First-principles data

crystal & theory & result \\
\hline
gallium nitride (11-20) (P6_3mc) on top of InGaN2 (010) (Pmc2_1) [wurtzite (10-10)] & r²SCAN+rVV10 with HSE06 band edges & VBO (GaN − InGaN2) -0.26 eV; CBO (GaN − InGaN2) 1.35 eV \\
magnesium dititanate (110) (Cmcm) on top of zinc germanium nitride (010) (Pna2_1) & r²SCAN+rVV10 with HSE06 band edges & VBO (MgTi2O5 − ZnGeN2) -1.67 eV; CBO (MgTi2O5 − ZnGeN2) -0.48 eV \\
indium monoselenide (0001) (P-6m2) on top of hafnium oxide (101) (P4_2/nmc) & r²SCAN+rVV10 with HSE06 band edges & VBO (InSe − HfO2) 2.45 eV; CBO (InSe − HfO2) -2.75 eV \\
BiGaO3 (001) (Pcca) on top of lanthanum nitride (100) (Fm-3m) & r²SCAN+rVV10 with HSE06 band edges & VBO (BiGaO3 − LaN) -1.15 eV; CBO (BiGaO3 − LaN) 1.14 eV \\